Within GGA-PBEsol, β-tridymite SiO2 (space group P63/mmc) (+3% shear strain between [1-100] and [11-20]) is found to have a strain energy of 2.430 meV atom⁻¹ and a shear stress component of 1.516 GPa.
Within PET-OMat-S (machine-learned potential), A15 OsMo₃ (biaxial ε_∥ = +2.4%, (001) plane) is found to have a strain energy of 26.38 meV atom⁻¹ and a mean in-plane stress (negative in compression) of 11.50 GPa.
Within GGA-PBE, MgGeO₃ (space group R32, no. 155) (biaxial ε_∥ = -0.8%, (112̄0) plane) is found to have a strain energy of 1.528 meV atom⁻¹ and a mean in-plane stress (negative in compression) of -2.772 GPa.
Within PET-OMAD-S (machine-learned potential), GeSiO₄ (space group C222₁, no. 20) (under +3.6% shear between [010] and [100]) is found to have a strain energy of 1.413 meV atom⁻¹ and a shear stress component of 0.892 GPa.